Calculated properties

compound & symmetry & method & volume [Å³ per atom] \\
\hline
Cs1 I6 Rb2 Sc1 & R3, rhombohedral & r2SCAN+rVV10 & 49 \\
Ca2 Pd4 Sb1 Sn3 & P-4m2, tetragonal & r²SCAN & 23 \\
Br4 Sn1 Sr1 & C2/m, monoclinic & r2SCAN+rVV10 & 35 \\
CdCoFeF6 & P42nm & r2SCAN+U & 13 \\
NiRhPt2 & Cmmm & r²SCAN & 14 \\
I1 La1 N2 Th1 & P21/m, monoclinic & r2SCAN+rVV10 & 26 \\
CoNpF6 & R-3m & r2SCAN+U & 19 \\
C1 Co2 Ga1 Sr2 & Immm, orthorhombic & r²SCAN & 20 \\
Cl2 F6 Os1 Rb1 & Pmmn, orthorhombic & r2SCAN+rVV10 & 20 \\
Cl1 Ga1 Hg1 & P-1, triclinic & r2SCAN+rVV10 & 27 \\
La2ZrIrAs2O2 & P-4m2 & r²SCAN & 20 \\
B1 Fe2 Ga2 La1 & P4/mmm, tetragonal & r²SCAN & 16 \\